First-principles data

1. B2 CoZr (space group Pm-3m): GGA-PBEsol spin moment per Zr atom 0.00 μB, spin moment per Co atom 0.00 μB